r2SCAN predicts that triclinic barium copper silver oxide (Ba2CuAgO8) (P1, No. 1) (remark: doubtful: two programs disagree under PBEsol) has a hole mass (harmonic mean over directions) of 2.779 m_e.